crystal & symmetry & theory & result & observed \\
\hline
TiTa$_{3}$Si$_{2}$ & F222 & r²SCAN & rigidity modulus 128 GPa; Young's modulus 319 GPa & - \\
Mo2GeSi3 & P4mm & r²SCAN & E$_{form}$ -0.36 eV atom⁻¹ & - \\
c-ZrO$_{2}$ & - & r²SCAN & density 6.21 g/cm^3; E$_{coh}$ per atom 7.48 eV atom⁻¹ & density = 5.9 g/cm³ (cubic, stabilised with CaO); ZrO2 (phase not stated): cohesive energy = 7.7 eV per atom (heat of atomization, solid oxide) \\
CsLiBa$_{2}$La$_{4}$NF$_{15}$ & Cmmm & r2SCAN+rVV10 & V/N 16.0 A^3/atom & - \\